{"compound": "Ba", "space_group": "Im-3m", "method": "DFT-PBEsol", "incompressibility [GPa]": 9, "expt.": "bulk modulus 10.3 GPa (bcc, 298 K, annealed)"}